First-principles data

Within r²SCAN+rVV10, a free-standing (001) film of 6 cation layers cut from monoclinic (P21/c) Hf0.5Zr0.5O2 (Hf and Zr in alternate planes, 2×1 cell, bare, doped with 1 Ta for Hf and 1 N for O per 53 Å² cell, dopants in the middle layers) (remark: not checked against measurements) is found to have an E<sub>sol</sub> (monoclinic TaON consumed, monoclinic HfO<sub>2</sub> released) of 0.504 eV per Ta.